Computed values

When gaseous iPrCp (name: isopropylcyclopentadienyl radical) is calculated with r2SCAN-D4//ωB97X-D3(BJ) (remark: not checked against measurements), the vertical ionization energy is 7.80 eV, the adiabatic ionization energy (AIE) including structural rearrangement of the cation is 7.05 eV, the vertical electron affinity (VEA) is 1.41 eV and the vertical detachment energy of the anion is 1.81 eV. We ran r2SCAN+rVV10 on NF$_{3}$ adsorbed on the fluorinated wurtzite ZnO(10$\bar{1}$0) surface with a surface F density of 11.9 nm⁻² (associative (non-dissociative) adsorption at 0.75 nm⁻²) (remark: the surface is metastable, as it has a lower form; at best metastable, as a reacted form is lower in r2SCAN+rVV10) and found that its shortest nonbonded distance from N of the adsorbed species to Zn of the substrate surface is 2.70 angstrom and its largest change in F-N bond length on adsorption is -0.021 angstrom. When Pb on Zr's site in monoclinic ZrO2 (space group P21/c) (in its lowest form at each charge) is calculated with HSEsol (remark: the supercell may bias an open shell's anisotropy; not checked against measurements), the lowest principal value of the defect elastic dipole, q = +1, Fermi energy at the valence-band maximum (expansion positive) is 2.0 eV, the elastic dipole P$_{mid}$ (intermediate eigenvalue, positive for outward expansion of the crystal), charge +1, E$_{F}$ = VBM is 6.7 eV and the largest elastic dipole eigenvalue at charge +1, Fermi energy at the valence-band maximum (positive if the lattice expands) is 9.9 eV. We ran r2SCAN+rVV10 on a loss peak (mostly the O-H stretch of weakly hydrogen-bonded OH bonded to Si) in the infrared difference spectrum (after less before, reacting groups only, field normal to the surface, 20 cm-1 line width) of the step O-H* + SiH3(NiPr2) → O-SiH3* + HNiPr2 on α-cristobalite SiO2(101) with 4.9 single silanols per nm² (1.6 nm² cell) (remark: such values missed their lab check in r2SCAN+rVV10; the product may have lower forms) and found that its harmonic vibrational frequency is 3697 1/cm. When gaseous SiH2MeCl (name: chloro(methyl)silane) is calculated with binary-encounter-Bethe (BEB) theory on Hartree-Fock orbitals with an ωB97M-V threshold (remark: not checked against measurements), the Maxwell-averaged electron ionisation rate coefficient ⟨σv⟩ at T$_{e}$ = 2 eV is 1.4e-16 m³/s, the Maxwell-averaged electron ionisation rate coefficient ⟨σv⟩ at T$_{e}$ = 3 eV is 1.5e-15 m³/s, the Maxwell-averaged electron ionisation rate coefficient ⟨σv⟩ at T$_{e}$ = 5 eV is 1.1e-14 m³/s and the Maxwell-averaged electron ionisation rate coefficient ⟨σv⟩ at T$_{e}$ = 10 eV is 6.6e-14 m³/s. When an isolated pair of neutral Mg and Br atoms (lowest electronic state found, relative to the separate atoms) is calculated with scalar-relativistic CCSD(T) (remark: not checked against measurements; the basis may hold a barely bound electron too tightly), the E$_{int}$ at R = 0.6 Å is 507.8 eV. When the band of the symmetric C-H stretch of CH3 bonded to Si (one mode per cell) at the reacting site after the step SiH3CH3(g) → SiH2CH3* + H* (at neighbouring atoms of two dimers in one row (bare Ge and bare Ge)) on bare silicon (001) surface with a 2×1 reconstruction (cell area 2.4 nm²) is calculated with r2SCAN+rVV10 (remark: the product may have lower forms), the average length of the bonds undergoing the stretching vibration is 1.094 angstrom and the Cartesian IFC between the bonded atoms in the bond direction is 30.1 eV/Å². When a single Ru adatom at an A step (with a square microfacet) of Rh(111) is calculated with RPBE (remark: the same calculation in r2SCAN+rVV10 missed its lab check on barriers; functionals disagree on its spin), the E$_{a}$ for hopping on the upper terrace is 0.209 eV, the activation energy for adatom hopping along the foot of the step is 0.732 eV, the E$_{a}$ for step descent by hopping (initial state at the upper step edge) is 0.613 eV, the Ehrlich–Schwoebel barrier for hopping (step-descent saddle energy minus terrace saddle energy) is 0.459 eV, the step-edge exchange barrier for downward transport, referenced to the adatom at the upper edge is 0.213 eV and the step-edge (Ehrlich–Schwoebel) barrier for interlayer exchange, descent saddle minus terrace saddle is 0.059 eV. We ran a mean-field microkinetic model on RPBE//rev-vdW-DF2 (worse than guessing on published processes) on thermal ALD Ru on Ru(0001), pulse sequence [RuCl2(CO)3]2 → SiH(CH3)3 (doses: 10 Pa for 2 s then 100 Pa for 10 s, with 5 s purges) (remark: this model missed its lab check; the model has no sink for the precursor's carbon, so any that stays limits growth; no growth of Ru, with solid C favoured; that may be false, as this functional puts deposition too far uphill) and found that its net Ru loading per cycle at T = 200 °C is 0.00 atoms/nm², its net Ru loading per cycle at T = 300 °C is 0.00 atoms/nm² and its net Ru loading per cycle at T = 400 °C is 0.00 atoms/nm². We ran rev-vdW-DF2 on TiBr$_{3}$* on Al-terminated Al$_{3}$Ti(110) (remark: this method missed its lab check on binding energies; the program warned about an electronic state) and found that its ΔG of adsorption at 200 °C and a pressure of 10 Pa, harmonic adsorbate model is -1.35 eV, its ΔG of adsorption at 300 °C and a pressure of 10 Pa, harmonic adsorbate model is -1.07 eV and its ΔG of adsorption at 400 °C and a pressure of 10 Pa, harmonic adsorbate model is -0.79 eV. When gaseous Ru(NH2NH)(EtCp) is calculated with ωB97X-D3(BJ), the electric dipole moment is 2.65 D. We ran binary-encounter-Bethe (BEB) theory on Hartree-Fock orbitals with an ωB97M-V threshold on gaseous Ru(CO)(PF3) (name: carbonyl(trifluorophosphine)ruthenium) (remark: not checked against measurements; Hartree-Fock's electronic state may differ from DFT's; a ground state's spin is unsure) and found that its maximum of the total ionization cross section σ$_{ion}$(E) for electron collisions is 13.8 Å² and its electron energy at the ionization cross section maximum is 94 eV. We ran HSE06 on r2SCAN geometries on an In atom (bonded to 6 O; 2.68 Å from the defect) at interstitial H (charge -1; as H on metal; nearest metals Ga at 1.8 Å, In at 2.0 Å, In at 2.7 Å, In at 3.1 Å and In at 3.4 Å) in amorphous In-Ga mixed oxide with a molar In-to-Ga ratio of 1:1 (remark: such values missed their lab check, which had only other elements; a learned potential made the glass; usually not the lowest form at this charge; includes a lasting rearrangement of the glass) and found that its ¹¹⁵In NMR quadrupolar coupling parameter C_Q is -182 MHz. We ran DFT (r2SCAN) on an O vacancy near the interface of a HfO$_{2}$ and SiO$_{2}$ bilayer on Si(110), HfO$_{2}$ outermost (1.0 Å into the amorphous SiO2 from interface 2, the first interface of SiO2 with HfO2, at a site bonded to 2 Hf + 1 Si) (remark: one site in one model; one charge is only metastable; the same calculation in HSE06 missed its lab check) and found that its +1/0 trap level above the silicon valence band edge is -0.55 eV. When gaseous CoF(NH2) (name: amidofluorocobalt) is calculated with ωB97M-V without VV10//ωB97X-D3(BJ) (remark: not checked against measurements), the mean static electronic polarizability volume α′ is 5.84 Å^3. When a Ru atom (in H3O4Ru; bonded to 4 O, and to 2 Si and C of the surface) of reacted RuO4 (split into ORu (on C and Si) and 3 × OH (with H from the slab, on Si)) on 4H-SiC(0001), with one H on each top Si atom (coverage 1.02 per nm²) is calculated with r2SCAN ΔSCF on r2SCAN+rVV10 geometries (remark: its lab check passed, but had no case like this; its calibration, in a metal, may not carry over; other products may be lower; less sure for a transition metal in a compound), the Ru 3d5/2 binding energy (referenced to the vacuum level of the adsorbate-free surface, calibrated to one measured line) is 285.90 eV. When the gas-phase reaction CH3C(CH2)CH3 → CH3CCH2 + CH3 is calculated with optB88-vdW//PBE0-D3(BJ) (remark: not checked against measurements), the ΔH$_{rxn}$ at 298 K is 395.7 kJ mol⁻¹. When the originally bare (0001) face of alpha-Al$_{2}$O$_{3}$ after uptake of 15.3 HF molecules per square nanometer (1.37 nm² surface cell) is calculated with r2SCAN+rVV10 (remark: a rebuilt layer, which a real surface needn't reach; from a provisional projection), the average ICOHP of uncleaved oxygen–aluminum back bonds before the surface is modified (raised surface O with 1 added H attached) is -6.34 eV and the average ICOHP of the intact O–Al back bonds after modification for a lifted surface O atom bonded to 1 added H is -5.59 eV. We ran ωB97M-V//ωB97X-D3(BJ) on gaseous WO2(OH)(OtBu) (name: (tert-butoxo)(hydroxo)dioxotungsten) (remark: not checked against measurements) and found that its vertical ionization energy is 10.75 eV, its adiabatic IE is 9.91 eV, its EA (adiabatic) is 1.05 eV and its vertical detachment energy of the anion is 2.44 eV. When Si on Hf's site next to interstitial H in monoclinic HfO2 (space group P21/c) (charge +1, C1 symmetry, local vibrational mode: the 4th highest of 6, mainly a stretch of O-Si) is calculated with DFT (r2SCAN) (remark: its lab check passed, but had no case like this), the harmonic frequency is 886 1/cm, the wavenumber ν̃ in the harmonic approximation (Si-30 replacing Si-28 on the defect's Si site) is 881 1/cm and the harmonic frequency ω with an O atom 1.64 Å away from the defect's Si labeled as ¹⁸O instead of ¹⁶O is 854 1/cm. When the cleavage of the Si-N bond in SiH(NH$_{2}$)$_{2}$-NHSiH$_{3}$ (a model cluster for hydrogen-rich silicon nitride or polysilazane) by aqueous HF (3 additional explicit H₂O, etchant at 1 mol L⁻¹, associative reaction path) is calculated with DLPNO-CCSD(T)/CBS//B3LYP-D4 plus ωB97M-V/SMD solvation (remark: this method missed its lab check), the G$_{rel}$ of the 4th intermediate (adduct, 25 °C, separated reactants as reference) is -21.2 kJ mol⁻¹, the Gibbs energy of the fifth transition state relative to the separated reactants (Si-N breaks and H transfer, 25 °C) is -5.1 kJ/mol and the ΔG(separated reactants → product complex) at 25 °C is -91.7 kJ mol⁻¹. We ran DFT (r2SCAN) on an O atom (bonded to 4 In at 2.17 to 2.25 Å) in amorphous In-Ga mixed oxide with a molar In-to-Ga ratio of 3:1 (quenched structure 4, no defects) (remark: such values missed their lab check; a learned potential made the glass) and found that its ¹⁷O quadrupole coupling C_Q (eQV_zz/h) is 2.18 MHz and its quadrupolar asymmetry is 0.89. We ran ωB97M-V//ωB97X-D3(BJ) on the gas-phase abstraction Ru(cymene)(chd) + H → Ru(cyclo[C(C(CH3)2)CHCHC(CH3)CHCH])(chd) + H2 (chd: 1,3-cyclohexadiene, cymene: p-cymene) and found that its Eckart tunnelling factor κ at 100 °C for the highest TS is 2.7, its Eckart tunnelling factor κ at 200 °C for the highest TS is 1.9, its Eckart tunnelling factor κ at 300 °C for the highest TS is 1.5 and its Eckart tunnelling factor κ at 400 °C for the highest TS is 1.4. When polar orthorhombic (Pca21) ZrO$_{2}$ with La on 12.5% of the cation sites and compensating vacancies on 3.12% of the O sites, with the dopants filling adjacent cation planes in turn, normal to the polar phase's b axis (stress-free Zr$_{28}$La$_{4}$O$_{62}$ supercell, uniform polarization switching with interchange of the polar and nonpolar layers) is calculated with DFT (LDA) (remark: the same calculation in r2SCAN+rVV10 missed its lab check; real films switch at far lower fields), the intrinsic E$_{c}$ from the steepest slope of the path (forward) is 6.4 MV/cm and the E$_{c}$ (intrinsic, max. path slope, backward) is 1.9 MV/cm. We ran r2SCAN+rVV10 on (Zn, Hf)-codoped w-AlN with Zn on 8.33% and Hf on 8.33% of cation sites ((0001) film, biaxial strain ε = -3%, one quasi-random cation arrangement in an Al$_{40}$Zn$_{4}$Hf$_{4}$N$_{48}$ cell) and found that its average QTAIM atomic charge of Al is 2.50 e, its average QTAIM atomic charge of Zn is 1.09 e, its average QTAIM atomic charge of Hf is 2.30 e and its average QTAIM atomic charge of N is -2.37 e. We ran ωB97M-V//ωB97X-D3(BJ) on the reactant complex of the gas-phase oxidative addition Rh(acac)(CO) + CH3CH2I → Rh(C2H5)(acac)I(CO) (singlet; acac: acetylacetonate) (remark: not checked against measurements) and found that its H(298 K) − ΣH(free reactants, 298 K) is -112.2 kJ mol⁻¹. We ran DFT-PBEsol on Y-doped polar orthorhombic ZrO$_{2}$ (Pca2₁) with Y on 6.25% of cation sites and charge-compensating vacancies on 1.56% of O sites ((001)-oriented film at -3% epitaxial strain, biaxial, one Zr$_{30}$Y$_{2}$O$_{63}$ special quasirandom structure, uniform switching through the Pbcm phase, oxygen ions passing through the cation planes) (remark: not checked against measurements) and found that its energy barrier to polarisation reversal, ΔE$_{b}$ is 103.3 meV per formula unit, its end-point energy difference of the switching path (final minus initial) at fixed dopant arrangement is 1.7 meV per formula unit and its spontaneous polarization P$_{s}$ (half the switched charge along c) is 65.6 μC/cm². We ran PBE0-D3(BJ)/SMD//B3LYP-D4 on the oxidation by aqueous H$_{2}$O$_{2}$ of the Si–Si bond in silicon modeled as a Si(SiH$_{3}$)F$_{2}$–SiH$_{3}$ cluster (explicit solvation by 3 extra waters, 1 molar etchant, oxidation in more than one elementary step) (remark: this method missed its lab check) and found that its ΔG‡ at 25 °C (maximum rise in G from the reactants or any prior minimum) is 53.1 kJ mol⁻¹ and its log10 of the reaction rate per bond in 1/s from the Eyring equation at 25 °C with 1 M etchant is 3.5. We ran DD-r2SCAN on germanium replacing nitrogen in wurtzite AlN (space group P6$_{3}$mc, #186) (net magnetization 1 μB (q = +4), 2 μB (q = +3)) (remark: one charge is never the lowest (negative U); an unsure charge correction; from an extrapolated curve; such barriers missed their lab check, and real ones can be far lower) and found that its height of the crossing point above the initial-state minimum in the configuration coordinate diagram, hole capture at q = +3 is 0.01 eV. We ran rev-vdW-DF2 on the reaction ScCl3* → ScCl2* + Cl* on Al/Sc-terminated Al3Sc(111) (remark: this method missed its lab check) and found that its activation energy from the adsorbed reactant is 0.69 eV and its apparent activation barrier, referenced to the gas-phase reactant is -2.28 eV. When the reaction Fe(C$_{2}$H$_{4}$)(CO)$_{3}$(g) → Fe(CO)$_{3}$(g) + C$_{2}$H$_{4}$(g) is calculated with PBE0-D3(BJ)//ωB97X-D3(BJ) (remark: not checked against measurements; a ground state's spin is unsure), the bond dissociation energy at 0 K is 1.18 eV. When an intermediate in the gas-phase exchange of ligands between SiBr$_{4}$ and AlH(CH$_{3}$)$_{2}$ to give SiHBr$_{3}$ and Al(CH$_{3}$)$_{2}$Br (singlet, both breaking and forming bonds present) is calculated with ωB97X-D3(BJ), the length of the Si–Br bond that is cleaved in the reaction is 2.37 angstrom, the silicon-bromine bond order from Mayer analysis for the bond that the reaction breaks is 0.81, the length of the Al–H bond that is cleaved in the reaction is 1.70 angstrom, the aluminum-hydrogen bond order from Mayer analysis for the bond that the reaction breaks is 0.40, the distance between the Si and H atoms that become bonded in the reaction is 1.62 angstrom and the Mayer bond order of the Si–H bond formed in the reaction is 0.53.